crystal & theory & remark & surface exchange barrier [eV] \\
\hline
single molybdenum adatom on Cu(100) whose surface layer is a quarter Pb & RPBE & not checked against measurements; the adatom is metastable, as it's lower once it enters or rearranges the surface; it may sink or react before it hops; functionals disagree on its spin; the added element's arrangement is assumed & 0.005 \\